KInTe2 in R-3m; r2SCAN+rVV10; ρ 5.08 g/cm³; decomposition energy ΔE_d (compound minus competing phases) 108 meV/atom; E_coh 2.92 eV/atom
LiIn3As2Te2 in P-4m2, (001) surface, against: TiO2; r2SCAN+rVV10; semilocal ionisation potential IP = E_vac − E_V 4.31 eV; χ (semilocal DFT) 3.52 eV
barium lanthanum iron oxide BaLa2Fe2O7 in I4/mmm, No. 139; r2SCAN+U; highest magnetic moment on any atom 3.88 μ_B; μ_0M 0.00 T; energy of the lowest non-ferromagnetic order relative to the ferromagnetic state -269 meV per magnetic atom
chromium manganese boride CrMnB3 in Cmcm, No. 63; r2SCAN meta-GGA; ρ 4.84 g/cm³; E_coh 5.12 eV/atom; electronic DOS g(E_F) 0.221 per eV per atom
niobium carbide Nb7C6 in R-3, No. 148; r2SCAN meta-GGA; formation energy per atom -0.69 eV/atom
(010)-oriented ZnInGa2As3Te surface in Pmn2_1, No. 31; r2SCAN+rVV10; χ (semilocal DFT) 4.24 eV; semilocal ionisation potential IP = E_vac − E_V 4.92 eV
Gd17BiO27 in P3; r2SCAN meta-GGA; compression modulus 137 GPa
K2MgP2S6 in P2_1/c, No. 14; r2SCAN+rVV10; compression modulus 20 GPa
(10-17)-oriented Ga2TeSe surface in P6_3mc, No. 186; r2SCAN+rVV10 (remark: may be polar); specific surface energy 0.60 J m-2
Pb8Mo7O28(AsO4) in P-4, No. 81; r2SCAN meta-GGA; ρ 6.89 g/cm³; decomposition energy ΔE_d (compound minus competing phases) 20 meV/atom; E_coh 5.12 eV/atom; electronic DOS g(E_F) 0.30 per eV per atom
intermetallic TiCoIr6 in Fm-3m, No. 225; r2SCAN meta-GGA; net magnetic moment μ 0.00 μ_B/atom
lithium gadolinium magnesium nitride LiGdMgN2 in P2/m, No. 10; r2SCAN meta-GGA; cell volume per atom 12.4 Å³/atom
LiZn8GaSe2S8 in P2/m, No. 10; r2SCAN+rVV10; net magnetic moment μ 0.00 μ_B/atom
Fe2CoSi3 in Cmmm; r2SCAN meta-GGA; highest magnetic moment on any atom 0.81 μ_B; μ_0M 0.00 T; absolute spin polarisation at the Fermi level 0.00 %; energy of the lowest non-ferromagnetic order relative to the ferromagnetic state -7 meV per magnetic atom
intermetallic Ti3W3Re3Pd in P4/mmm, No. 123; r2SCAN meta-GGA; ρ 14.71 g/cm³; decomposition energy ΔE_d (compound minus competing phases) 81 meV/atom; E_coh 6.78 eV/atom; electronic DOS g(E_F) 0.38 per eV per atom
lithium gallium selenide Li3Ga4Se8 in P-4, No. 81; r2SCAN+rVV10 (remark: the magnetic order is undecided); highest magnetic moment on any atom 0.11 μ_B; μ_0M 0.03 T; absolute spin polarisation at the Fermi level 70 %